First-principles data

crystal, space group, functional, closest Li–F contact distance [angstrom], closest Zn–F contact distance [angstrom], closest Tl–F contact distance [angstrom]
Li3TlZn4F12, Im-3, DFT (r2SCAN), 1.98, 2.05, 2.80